[HSE] w-aluminium nitride, Si-for-N substitution (Si_N), net magnetization 2 μB (q = +1), 1 μB (q = 0) (remark: such values missed their lab check): luminescence band width at 0 K for capture of a hole by the defect with charge 0 = 0.47 eV
[DD-r²SCAN] alpha-Al2O3 (R-3c), P on Al's site, net spin 0 μB at charge +2 and 1 μB at charge +1 (remark: one charge is never the lowest (negative U); such values missed their lab check): luminescence band width at 0 K for capture of a hole by the defect with charge +1 = 0.78 eV
[HISS] 4H-carborundum, C–H defect pair (C_Si–H_i), k configuration on the Si sublattice, M(q = 0) = 1 μ_B, M(q = -1) = 0 μ_B (remark: such values missed their lab check): luminescence band width at 0 K for capture of a hole by the defect with charge -1 = 0.35 eV
[HISS] c-elemental silicon, Ga–C defect pair (Ga_Si–C_i), total spin moment of 1 μB in the 0 charge state and 0 μB in the -1 charge state, with a metastable structure in the -1 charge state (remark: such values missed their lab check): luminescence band width at 0 K for capture of a hole by the defect with charge -1 = 0.15 eV
[DD-r²SCAN] cubic zinc(II) sulfide, Sn-for-Zn substitution (Sn_Zn), net magnetization 1 μB (q = +1), 0 μB (q = 0) (remark: such values missed their lab check): emission FWHM at 0 K for electron capture in charge state +1 = 0.22 eV, luminescence band width at 0 K for capture of a hole by the defect with charge 0 = 0.24 eV
[HSE] monoclinic hafnium dioxide (P2_1/c), C-for-O substitution (C_O), 3-fold Hf-coordinated O site, mean distance 2.08 Å, total magnetic moment 0 μB for q = +2 and 1 μB for q = +1, metastable configuration for q = +2 (remark: one charge is never the lowest (negative U); the spin is unsure; a lower electronic state was found; such values missed their lab check): emission FWHM at 0 K for electron capture in charge state +2 = 0.55 eV
[DD-r²SCAN] A-lanthanum(III) oxide, Zn-for-La substitution (Zn_La), net magnetization 0 μB (q = -1), 1 μB (q = -2) (remark: one charge is never the lowest (negative U); one vibration describes it poorly; the host also self-traps holes; such values missed their lab check): luminescence band width at 0 K for capture of a hole by the defect with charge -2 = 0.46 eV
[HSE] bixbyite indium sesquioxide, O self-interstitial (O_i), net magnetization 1 μB (q = -1), 0 μB (q = -2) (remark: one charge is never the lowest (negative U); the host also self-traps holes; such values missed their lab check): luminescence band width at 0 K for capture of a hole by the defect with charge -2 = 0.40 eV
[HSE] rutile SnO2 (P42/mnm), W on Sn's site, net spin 0 μB at charge +2 and 1 μB at charge +1 (remark: such values missed their lab check): luminescence band width at 0 K for capture of a hole by the defect with charge +1 = 0.49 eV
[HSE] beta-Si3N4 (P63/m), Sb on N's site, on the N site with 3 Si neighbours at a mean 1.74 Å, net spin 1 μB at charge +3 and 0 μB at charge +2, in a metastable form at charge +2 (remark: it has rearranged away from the named sites; such values missed their lab check): emission FWHM at 0 K for electron capture in charge state +3 = 0.52 eV
[DD-r²SCAN] monoclinic zirconium oxide, vacant Zr site (Va_Zr), total spin moment of 1 μB in the -1 charge state and 0 μB in the -2 charge state, with a metastable structure in the -1 charge state (remark: one charge is never the lowest (negative U); such values missed their lab check): emission FWHM at 0 K for electron capture in charge state -1 = 0.54 eV
[DD-r²SCAN] wurtzite gallium mononitride (P6_3mc), Re-for-Ga substitution (Re_Ga), net magnetization 2 μB (q = +2), 1 μB (q = +1) (remark: such values missed their lab check): emission FWHM at 0 K for electron capture in charge state +2 = 0.36 eV, luminescence band width at 0 K for capture of a hole by the defect with charge +1 = 0.39 eV
[HISS] diamond-cubic germanium, substitutional Pt (Pt_Ge), net magnetization 0 μB (q = 0), 1 μB (q = -1) (remark: the spin is unsure; such values missed their lab check): emission FWHM at 0 K for electron capture in charge state 0 = 0.07 eV
[HSE] α-quartz SiO2 (P3221), Sn on Si's site next to a vacancy of O, net spin 0 μB at charge 0 and 1 μB at charge -1 (remark: such values missed their lab check): luminescence band width at 0 K for capture of a hole by the defect with charge -1 = 0.59 eV
[DD-r²SCAN] beta-Ga2O3 (C2/m), Hg on Ga's site, on the Ga site with 6 O neighbours at a mean 2.00 Å, net spin 1 μB at charge 0 and 0 μB at charge -1 (remark: such values missed their lab check): emission FWHM at 0 K for electron capture in charge state 0 = 0.51 eV
[HISS] C (Fd-3m), Ni on C's site, net spin 3 μB at charge -1 and 2 μB at charge -2 (remark: such values missed their lab check): emission FWHM at 0 K for electron capture in charge state -1 = 0.21 eV, luminescence band width at 0 K for capture of a hole by the defect with charge -2 = 0.24 eV